Simulation summary

- α-cristobalite SiO2(101) surface with 4.9 single silanol groups per nm², band of the symmetric N-C stretch of CH3 bonded to N (2 modes per cell) at the reacting site after the step O-H* + Mo(NMe2)4 → O-Mo(NMe2)3* + HNMe2, in-plane cell area of 1.6 nm²: r2SCAN+rVV10 (remark: such values missed their lab check in r2SCAN+rVV10; the product may have lower forms) harmonic band position averaged over modes with intensities as weights 927 1/cm, harmonic vibrational frequency upon H-to-D isotopic substitution 811 1/cm
- hydroxylated monoclinic HfO2(-111) slab carrying 2.3 bridging and 2.3 terminal OH groups per square nanometer, band of the Hf-O stretch of O bonded to Hf and Si (mixed with the bend of SiH bonded to Hf and two O; the lower in wavenumber of 2 such; one mode per cell) at the reacting site after the step O-H* + SiH3(NSi2H6) → O-SiH3* + disilazane, in-plane cell area of 1.3 nm²: r2SCAN+rVV10 (remark: such values missed their lab check in r2SCAN+rVV10; the product may have lower forms; less sure, as it couples to atoms that were held) harmonic frequency ω 451 1/cm, harmonic vibrational frequency upon H-to-D isotopic substitution 383 1/cm
- β-phase Si3N4 (0001) surface with areal densities of 6.0 NH2/nm² and 6.0 NH/nm², band of the Si-N stretch of NH2 bonded to Hf and Si (mixed with the Si-N stretch of NH bonded to Hf and Si; symmetric Si-N stretch of N bonded to Hf and two Si; the higher in wavenumber of 2 such; 2 modes per cell) at the reacting site after the step N-H* + N-HfCl3* → (N)2HfCl2* + HCl (earlier: HfCl4 binds at N-H and loses Cl as HCl), in-plane cell area of 1.5 nm²: rev-vdW-DF2 (remark: such values missed their lab check in r2SCAN+rVV10; the product may have lower forms) harmonic band position averaged over modes with intensities as weights 793 1/cm
- hydroxylated α-Al2O3(1-102), with 4.1 terminal OH and 4.1 bridging OH per nm², band of the bend of OH bonded to three Al (the 4th highest in wavenumber of 4 such; 2 modes per cell) at the reacting site after the step O-H* + SiMe3(NMe2) → O-SiMe3* + HNMe2, 1.2 nm² cell: rev-vdW-DF2 (remark: such values missed their lab check in r2SCAN+rVV10; the product may have lower forms) harmonic band position averaged over modes with intensities as weights 1076 1/cm
- O/Ru(0001) at θ = 1/4 ML, hcp hollow sites, (2×2), band of the antisymmetric W-F stretch of F bonded to Ru and W (one mode per cell) at the reacting site after the step WF6 → WF5* + F*, in-plane cell area of 1.0 nm²: rev-vdW-DF2 (remark: such values missed their lab check in r2SCAN+rVV10; the product may have lower forms) harmonic frequency ω 457 1/cm
- wurtzite gallium nitride (space group P6_3mc, #186), lithium-tin pair (Li_Ga–Sn_Ga), charge -1, Cs symmetry, local vibrational mode: the 4th highest of 9, in a phonon gap: DFT-r2SCAN (remark: its lab check passed, but had no case like this) harmonic frequency ω 521 1/cm
- a-InGaZnO4 surface at a coverage of 6.9 OH/nm², band of the bend of OH bonded to Ga and In (mixed with the bend of OH bonded to two Zn; the 3rd highest in wavenumber of 3 such; 2 modes per cell) at the reacting site before the step O-H* + O-SiH2(NEt2)* → (O)2SiH2* + HNEt2 (earlier: SiH2(NEt2)2 binds at O-H and loses NEt2 as HNEt2), in-plane cell area of 1.2 nm²: rev-vdW-DF2 (remark: such values missed their lab check in r2SCAN+rVV10; one small patch, and a learned potential made the glass) harmonic band position averaged over modes with intensities as weights 756 1/cm
- clean InP(110), band of the Mo-Cl stretch of Cl bonded to Mo (one mode per cell) at the reacting site after the step MoO2Cl2 → MoO2Cl* + Cl*, in-plane cell area of 1.5 nm²: rev-vdW-DF2 (remark: the product may have lower forms) harmonic frequency ω 436 1/cm
- diamond cubic silicon (space group Fd-3m, #227), sulfur-nitrogen pair (S_Si–N_i), charge 0, Cs symmetry, local vibrational mode: the 3rd highest of 3: RPBE at r2SCAN's lattice (remark: may depend on the cell's size and k-points) harmonic frequency ω 588 1/cm